GGA-PBEsol run on orthorhombic Hf3CoGe2 (#62) finished: volume = 17.3 Å³ per atom